Computed values

rVV10 predicts that a free-standing 2D crystal of PbSnS2 in P21/c, monoclinic (1L) has an electron affinity (EA) of 3.08 eV.
PET-OMat-S (machine-learned potential) gives a Mn-for-Mg substitution in MgTiFe4 in F-43m, cubic (on 1 of 4 sublattice sites) a ΔE_sub of 0.14 eV.
DFT (LDA) predicts that Al substituting for Ge in Sc3CoIn3Ge2 in P31m (1 in 6) has a near-Fermi-level density of states (DOS, window half-width ≈ 0.4 eV) of 0.434 states/eV per atom.
DFT (PBEsol) predicts that an Ir-for-Fe substitution (next to 8 Fe) in Fe3Al in Fm-3m, cubic (on 1 of 24 sublattice sites) has a near-Fermi-level density of states (DOS, window half-width ≈ 0.4 eV) of 1.018 states/eV per atom, a spin polarization P close to the Fermi level of -22.67 %, a net spin magnetization integrated over the cell of 45.16 μB and a largest atomic spin magnetic moment of 2.406 μB.